Crystal  Space group  Method  Remark  Magnetic moment [μB/atom]
cubic Zn2O(SeO3)  P213  DFT-r2SCAN  -  0.00
monoclinic CoHPO3·H2O  Pc  r²SCAN+U+rVV10  -  0.00
Ta2Bi  P4/nmm  DFT-r2SCAN  -  0.00
monoclinic HoTi31C31H  C2/m  DFT-r2SCAN  4f moments left out  0.00
Ba2PbMoO6  Cmc21  DFT-r2SCAN  -  0.00
orthorhombic PrClF2  Pnma  r²SCAN+rVV10  4f moments left out  0.00
BaHgO2  P63/mcm  r²SCAN+rVV10  -  0.00
cubic Mg15ZnS16  Im-3m  DFT-r2SCAN  -  0.00
monoclinic Mg3Nb2O8  C2/m  DFT-r2SCAN  -  0.00
CuAl3O6  R3  DFT-r2SCAN  -  0.20
Ba6Zn6ZrS14  I4/mcm  HSEsol  -  0.00
cubic Ca2NiSn6  Fm-3m  DFT-r2SCAN  -  0.00
orthorhombic Cs2Cu2ThS4  Pbam  DFT-HSE06  -  0.00
rhombohedral Rb8H3O  R-3m  r²SCAN+rVV10  -  0.00
X2-Sc2SiO5  C2/c  DFT-r2SCAN  -  0.00
monoclinic Cs5As3O10  C2/c  r²SCAN+rVV10  -  0.00
monoclinic titanium pyroarsenate  C2/c  DFT-r2SCAN  -  0.00
monoclinic Na4GeNb2TeO12  C2  DFT-r2SCAN  -  0.00
Pb7BiTe8  Fm-3m  DFT-r2SCAN  -  0.00
monoclinic HgGaF5  C2/c  r²SCAN+rVV10  -  0.00
triclinic MnSc3AlHf2Nb5O24  P-1  DFT-r2SCAN  the magnetic order is undecided  0.11
triclinic MgIn14TcO24  P-1  DFT-r2SCAN  the magnetic order is undecided  0.07
rhombohedral lithium cyanate  R3m  DFT-r2SCAN  -  0.00
tetragonal TiGeTe  P4/nmm  DFT-r2SCAN  -  0.00
tetragonal dimanganese boride  P4/nmm  DFT-r2SCAN  -  0.00
rhombohedral Na2TlInSeS3  R3m  DFT-r2SCAN  -  0.00
trigonal CaPbBi2Te5  P3m1  DFT-r2SCAN  -  0.00
orthorhombic Sc6Ti20WC26  Imm2  DFT-r2SCAN  the magnetic order is undecided  0.02
MgRu3Si4  P-1  r²SCAN+rVV10  -  0.00
monoclinic KCuHgHfO4  P2/m  DFT-HSE06  -  0.00
Hf4Bi2P3  P63/mmc  r²SCAN+D4  the magnetic order is undecided  0.21
rhombohedral Co3Ga3Ge  R-3m  DFT-r2SCAN  -  0.24